DFT results

Calculations on a (112̄0) slab of SrAu₂AgAl₂ (approx. thickness 9 Å, Cd instead of the outermost Ag) with HSE06 yield a calculated E_gap of 0.00 eV. Calculations on a (100) slab of NbRh₅ (approx. thickness 8 Å, Hf instead of the outermost Nb) with r2SCAN yield a calculated E_gap of 0.00 eV.